First-principles data

crystal, symmetry, system, theory, remark, surface formation energy [J m-2]
Cs2TaF2Br4, C2/m, "(110) surface, 6.1 Å film", r²SCAN, -, 0.07
InMoO4, "Cmmm, #65", "(010) facet, 10.2 Å thick layer", vdW-DF-C09, doubtful: it includes the strain energy of another functional's geometry, 0.87
MgCa2Sr2, "I4/mmm, #139", "(110) facet, 14.7 Å thick layer", LDA, doubtful: it includes the strain energy of another functional's geometry, 0.47
MgB, "R-3m, #166", "(11-20) facet, 7.8 Å thick layer", HISS, doubtful: it includes the strain energy of another functional's geometry, 1.82
InGeO3, P-31m, "(10-10) surface, 18.5 Å film", HSE06, -, 1.06
PdYMg2, "Cmcm, #63", "(001) facet, 12.4 Å thick layer", HSE06, doubtful: it includes the strain energy of another functional's geometry, 0.96
Ag2H2F5, "Immm, #71", "(010) facet, 4.8 Å thick layer", HSE06, doubtful: it includes the strain energy of another functional's geometry, 0.08
CrTa5, "C2/m, #12", "(100) facet, 9.7 Å thick layer", MACE-MPA-0 (machine-learned potential), -, 2.46
Mo6TaTi2, "C2/m, #12", "(010) facet, 6.6 Å thick layer", optB88-vdW, doubtful: it includes the strain energy of another functional's geometry, 2.89
Ga2Mg6N, "Fm-3m, #225", "(111) facet, 5.0 Å thick layer", PBEsol, -, 0.75
PtLi2O3, "C2/m, #12", "(010) facet, 13.5 Å thick layer", SevenNet-0+D3(BJ) (machine-learned potential), -, 2.25
SnCd3K2P4, "Cm, #8", "(010) facet, 4.3 Å thick layer", PBEsol, -, 0.50